[r2SCAN+rVV10] P21/c ZrO2 with 3.12% of the cations replaced by Be, charge-balanced by O vacancies at 1.56% site concentration, film constrained in plane to the (001) net of the polar phase, biaxially strained by -2%, own lowest-energy orientation, alloy modeled by one Zr31BeO63 SQS: lattice angle β = 97.9 degrees, V/N_cation = 34.05 Å3, (σxx + σyy)/2 with z along the plane normal, tensile positive = -8.0 GPa
[r2SCAN+rVV10] monoclinic (P21/c) HfO2 with In on 6.25% of the cation sites and Nb on 6.25% of the cation sites, stress-free, one quasi-random Hf28In2Nb2O64 cell: lattice angle β = 99.1 degrees, V/N_cation = 34.21 Å3
[r2SCAN+rVV10] P21/c monoclinic Hf0.5Zr0.5O2 with 6.25% La and 6.25% Al cation-site substitution and 3.12% compensating O-site vacancies, fully relaxed, single Hf14Zr14La2Al2O62 SQS: lattice angle β = 98.2 degrees, V/N_cation = 34.81 Å3
[r2SCAN+rVV10] P21/c ZrO2 with 6.25% of the cations replaced by La, charge-balanced by O vacancies at 1.56% site concentration, fully relaxed, single Zr30La2O63 SQS: lattice angle β = 98.5 degrees, V/N_cation = 35.53 Å3
[r2SCAN+rVV10] P21/c monoclinic ZrO2 with 6.25% La and 6.25% Ga cation-site substitution and 3.12% compensating O-site vacancies, fully relaxed, single Zr28La2Ga2O62 SQS: lattice angle β = 97.8 degrees, V/N_cation = 35.31 Å3
[r2SCAN+rVV10] monoclinic (P21/c) ZrO2 with Ge on 6.25% of the cation sites, clamped to the polar phase's (001) plane at +2% biaxial strain, in its own lowest orientation, one quasi-random Zr30Ge2O64 cell: lattice angle β = 98.8 degrees, V/N_cation = 35.11 Å3, (σxx + σyy)/2 with z along the plane normal, tensile positive = 1.5 GPa
[r2SCAN+rVV10] P21/c Hf0.5Zr0.5O2 with 18.8% of the cations replaced by Gd, charge-balanced by O vacancies at 4.69% site concentration, fully relaxed, single Hf13Zr13Gd6O61 SQS: lattice angle β = 98.4 degrees, V/N_cation = 35.89 Å3
[r2SCAN+rVV10] P21/c HfO2 with 3.12% of the cations replaced by Sc and 3.12% by Nb, fully relaxed, single Hf30ScNbO64 SQS: lattice angle β = 99.3 degrees, V/N_cation = 34.15 Å3
[r2SCAN+rVV10] P21/c ZrO2 with 6.25% of the cations replaced by Si and 6.25% by Ce, fully relaxed, single Zr28Si2Ce2O64 SQS (remark: the monoclinic phase is strongly distorted): lattice angle β = 97.9 degrees, V/N_cation = 35.35 Å3
[r2SCAN+rVV10] P21/c HfO2 with 9.38% of the cations replaced by Sc and 9.38% by P, fully relaxed, single Hf26Sc3P3O64 SQS: lattice angle β = 99.7 degrees, V/N_cation = 34.09 Å3
[r2SCAN+rVV10] P21/c ZrO2 with 6.25% of the cations replaced by Tb, charge-balanced by O vacancies at 1.56% site concentration, fully relaxed, single Zr30Tb2O63 SQS: lattice angle β = 99.1 degrees, V/N_cation = 35.59 Å3
[r2SCAN+rVV10] P21/c polymorph of HfO2 with an overall cation-site Y occupancy of 6.25%, a compensating O-site vacancy fraction of 1.56% and the dopants ordered to fill contiguous cation planes one at a time, perpendicular to the polar polymorph's c axis, fully relaxed Hf30Y2O63 supercell: lattice angle β = 99.5 degrees, V/N_cation = 34.67 Å3